Computed values

According to DD-RSH-CAM, O vacancy in Li3BO3 [P21/c] (site 4e at 0.47 0.14 0.4) has a double acceptor level (−/2−) above E_v of 8.96 eV and a double acceptor level (−/2−) below E_c of 1.05 eV.
According to r2SCAN+rVV10 with HSE06 band edges, Ge substituting for P in strontium phosphide (Sr3P4) [Fdd2, no. 43] (16b site (0.08, 0.5, 1.0)) has a donor level (+/0) above E_v of 0.33 eV, a donor level (+/0) below E_c of 1.16 eV, an acceptor level (0/−) above E_v of 0.79 eV and an acceptor level (0/−) below E_c of 0.71 eV.